First-principles data

crystal, system, functional, remark, log10(k_f/s⁻¹) at 200 °C, log10(k_f/s⁻¹) at 300 °C, log10(k_f/s⁻¹) at 400 °C, log10 of the backward rate constant in site⁻¹ s⁻¹ at 300 °C and unit coverages
the reaction N2H4* → NH2NH* + H* on Rh(111) precovered with 1.9 (MeCp) per nm², 1.57 nm² cell, harmonic transition-state theory on rev-vdW-DF2, this method missed its lab check on clean surfaces' barriers, 6.4, 7.4, 8.1, 3.9